First-principles data

DFT (r2SCAN) predicts that fcc scandium dihydride has a Tc with μ* = 0.10 of 0.27 K and a Tc with μ* = 0.16 of 0.00 K. DFT (r2SCAN) predicts that orthorhombic InS2Sc4 (Cmcm, no. 63) has a Tc with μ* = 0.10 of 0.46 K and a Tc with μ* = 0.16 of 0.00 K. PBEsol with spin–orbit coupling gives A15 Mo3Pt a Tc with μ* = 0.10 of 11 K and a Tc with μ* = 0.16 of 7.3 K. DFT (r2SCAN) gives rhombohedral Au5Sn (R32, no. 155) a Tc with μ* = 0.10 of 1.3 K and a Tc with μ* = 0.16 of 0.51 K. DFT (r2SCAN) predicts that tetragonal Cu2NiZn (P4/mmm, no. 123) has a Tc with μ* = 0.10 of 0.00 K and a Tc with μ* = 0.16 of 0.00 K. DFT (r2SCAN) predicts that Ta4CuGe (I422) has a Tc with μ* = 0.10 of 1.2 K and a Tc with μ* = 0.16 of 0.25 K. PBEsol with spin–orbit coupling predicts that tetragonal Ni2Ta (I4/mmm, no. 139) has a Tc with μ* = 0.10 of 0.00 K and a Tc with μ* = 0.16 of 0.00 K. DFT (r2SCAN) predicts that trigonal Ag3O (P-31m, no. 162) has a Tc with μ* = 0.10 of 0.00 K and a Tc with μ* = 0.16 of 0.00 K. DFT (r2SCAN) predicts that L12 Pt3Y has a Tc with μ* = 0.10 of 0.00 K and a Tc with μ* = 0.16 of 0.00 K. PBEsol with spin–orbit coupling predicts that hexagonal IrLi2Si3 (P6_3/mmc, no. 194) has a Tc with μ* = 0.10 of 3.0 K and a Tc with μ* = 0.16 of 0.87 K. PBEsol with spin–orbit coupling gives SrCu2Sn2 (C2/m) a Tc with μ* = 0.10 of 0.23 K and a Tc with μ* = 0.16 of 0.00 K. DFT (r2SCAN) predicts that NaBa2O (Cmme) has a Tc with μ* = 0.10 of 0.00 K and a Tc with μ* = 0.16 of 0.00 K.